Simulation summary

BLYP run on ordered In0.25Ga0.75N in I-42m, neutral point defect V_N, 32-atom cell, from the pure elements (remark: doubtful: it includes the strain energy of another functional's geometry) finished: E_form = 2.58 eV
LDA run on PdV2S2Se4 in C2/m (remark: doubtful: it includes the strain energy of another functional's geometry) finished: formation energy from the elements = -0.68 eV atom⁻¹
HSE06 run on Au-Al compound AuAl7 in Fm-3m, neutral point defect V_Al (next to 10 Al and 2 Au), 64-atom cell (remark: doubtful) finished: near-Fermi-level density of states (DOS, window half-width ≈ 0.4 eV) = 0.331 states/eV per atom
vdW-DF3-opt2 run on Hf4Fe2PdPtSb4 in I-4 finished: atomic volume = 19.8 Å3/atom
PBEsol run on SiGeO4 in Cmmm, (010) surface, 12.3 Å film finished: conduction band minimum below the vacuum level = 5.49 eV
PBEsol run on ThCdNAs in R-3m, point defect P_N, 1 in 8 finished: substitution energy = 2.15 eV
PBEsol run on NaLi3PtO4 in Cm (remark: doubtful: a missing or small moment may come from starting with too little spin, or none) finished: near-Fermi-level density of states (DOS, window half-width ≈ 0.4 eV) = 0.712 states/eV per atom
rev-vdW-DF2 run on (11-20) TaMoSi2C4 surface in P3m1, 7.8 Å film finished: near-Fermi-level density of states (DOS, window half-width ≈ 0.2 eV) = 0.329 states/eV per atom
PET-OMat-S (machine-learned potential) run on Y3Ga2SnGe in Cm finished: atomic volume = 23.6 Å3/atom
r2SCAN run on Y-Ni-Sn compound Y2Ni2Sn in P4/mbm, (100) face, 10.9 Å film finished: average distance from each atom to its closest neighbor = 2.652 angstrom, film thickness t from the outermost nuclear positions = 9.635 angstrom, closest atom–atom distance = 2.439 angstrom
HSE06 run on NiCu3 in P-6m2, (11-20) surface, 6.2 Å film finished: computed band-gap energy = 0.00 eV [measured: bulk Cu0.75Ni0.25 (alloy, Fm-3m): band gap 0 eV (metallic, no gap)]
PBEsol run on Nb-V compound NbV2 in P63/mmc finished: c33 = 263.2 GPa, c44 = 41.62 GPa, Hill-averaged Poisson ratio = 0.394
LAK run on Sr-Mg-Ga-Sn compound Sr4Mg4GaSn3 in Pm (remark: doubtful: it includes the strain energy of another functional's geometry) finished: formation energy from the elements = -0.47 eV atom⁻¹
PBEsol run on Cd3Ga in Cmcm finished: ρ = 8.174 g cm⁻³, average distance from each atom to its closest neighbor = 2.911 angstrom, lattice constant a = 2.915 angstrom, unit-cell parameter b = 13.01 angstrom, length of lattice vector c = 8.722 angstrom, avg. distance from Cd to its 12 NNs = 3.122 angstrom
r2SCAN run on Co-Ag-Cu compound CoAg2Cu3 in P-3m1 finished: atomic volume = 13.5 Å3/atom
PBEsol run on lanthanum chromium selenide (LaCrSe3) in Pnma, (010) face, 3.9 Å film finished: WF = 4.84 eV